Simulation summary

DFT (r2SCAN) run on Fe₃CoAl₆ (P4/mmm, No. 123) (remark: the magnetic order is undecided) finished: magnetic moment per atom = 0.10 μB/atom
DFT (r2SCAN) run on SrGa₂Sn₃ (Pnma, No. 62) finished: magnetic moment per atom = 0.00 μB/atom
r2SCAN+rVV10 run on Bi₃NbO₅ (Pc, No. 7) finished: magnetic moment per atom = 0.00 μB/atom
DFT (r2SCAN) run on MnFe₅B₃ (Amm2, No. 38) finished: magnetic moment per atom = 1.57 μB/atom
r2SCAN+rVV10 run on InTe₂ (P6₃/mmc, No. 194) finished: magnetic moment per atom = 0.00 μB/atom
r2SCAN+U run on YNiNbO₅ (P1̄, No. 2) (remark: the magnetic order is undecided) finished: magnetic moment per atom = 0.12 μB/atom
r2SCANh run on Na₂Ga₂Te₃ (R32, No. 155) finished: magnetic moment per atom = 0.00 μB/atom
r2SCAN+U run on Zn₂Fe₇O₁₂ (Cm, No. 8) finished: magnetic moment per atom = 0.00 μB/atom
DFT (r2SCAN) run on FeCoGe₂ (R3̄m, No. 166) (remark: the magnetic order is undecided) finished: magnetic moment per atom = 0.99 μB/atom
r2SCAN+U run on Na₂CrMoO₄ (P2/m, No. 10) finished: magnetic moment per atom = 0.00 μB/atom
DFT (r2SCAN) run on Cu₂ZnO₄ (I4₁/a, No. 88) finished: magnetic moment per atom = 0.00 μB/atom
DFT (r2SCAN) run on SrCuO (P6̄m2, No. 187) finished: magnetic moment per atom = 0.00 μB/atom
DFT (r2SCAN) run on SrY2BiSe6 (P-1) finished: magnetic moment per atom = 0.00 μB/atom
r2SCAN+rVV10 run on SrSn₂O₅ (Pnma, No. 62) finished: magnetic moment per atom = 0.00 μB/atom
DFT (r2SCAN) run on Zr3N4 (Pnma) finished: magnetic moment per atom = 0.00 μB/atom
r2SCAN+rVV10 run on PbTiO₄ (Pc, No. 7) finished: magnetic moment per atom = 0.00 μB/atom
r2SCAN+U run on CoWBO₆ (P4/nnc, No. 126) finished: magnetic moment per atom = 0.00 μB/atom
DFT (r2SCAN) run on K2Na3B3 (P4mm) (remark: the magnetic order is undecided) finished: magnetic moment per atom = 0.01 μB/atom
DFT (r2SCAN) run on MnCoSi₃ (P4̄c2, No. 116) finished: magnetic moment per atom = 0.00 μB/atom
DFT (PBEsol) run on ScCo₅Si₂ (P4/mmm, No. 123) finished: magnetic moment per atom = 0.00 μB/atom
DFT (r2SCAN) run on Zr₅GaBi (C2/m, No. 12) finished: magnetic moment per atom = 0.00 μB/atom
DFT (r2SCAN) run on Ba₂SrGe₂ (P2₁/c, No. 14) (remark: the magnetic order is undecided) finished: magnetic moment per atom = 0.04 μB/atom
r2SCAN+rVV10 run on InGaS (P31m, No. 157) finished: magnetic moment per atom = 0.00 μB/atom
DFT (r2SCAN) run on Na₂SrSi₄ (I4̄2m, No. 121) finished: magnetic moment per atom = 0.00 μB/atom